Calculated properties

hexagonal yttrium vanadium boride (YVB4) (No. 191) by LAK → DOS within ~0.2 eV of EF 0.211 states/eV per atom
tetragonal BeZnGe2N4 (No. 82) by HSE → theoretical Eg (direct) 3.830 eV
orthorhombic Ti4LiCu intermetallic (No. 65) by SCAN+rVV10 (remark: doubtful: it includes the strain energy of another functional's geometry) → heat of formation 0.0 eV atom⁻¹
hexagonal titanium cobalt germanide (TiCoGe) (No. 194) by GGA-PBEsol → cell volume per atom 13 Å^3/atom
CrCo2In (Fm-3m), on the lattice of TiCo2In by GGA-PBEsol (remark: without LO-TO splitting) → highest optical phonon frequency at Γ 219 cm-1
orthorhombic CaLaIrGa intermetallic (No. 38) by GGA-PBEsol → bulk elastic modulus 64 GPa
tetragonal magnesium mercury zinc telluride (Mg2HgZnTe4) (No. 121) by GGA-PBEsol → cell volume per atom 32 Å^3/atom
orthorhombic Hf2Co3Al intermetallic (No. 65) by OFR2 → DOS within ~0.2 eV of EF 0.353 states/eV per atom, DOS spin polarization near EF 85.30 %, largest single-site spin moment (m_max) 0.968 μ_B
monoclinic potassium gallium selenide (KGaSe2) (No. 15), (001) biaxial strain, ε = +0.8% by GGA-PBEsol → cell volume per atom 30 Å^3/atom
trigonal BeZn2SeTe2 (No. 156) by GGA-PBEsol → conduction-band effective mass 0.12 m_0
cubic hafnium sulfide (HfS2) (No. 227) by DFT-LDA (remark: doubtful: it includes the strain energy of another functional's geometry) → heat of formation -1.8 eV atom⁻¹
trigonal Zn2STe (No. 156), (11-20) biaxial strain, ε = -2.4% by PET-OMat-S (machine-learned potential) → cell volume per atom 24 Å^3/atom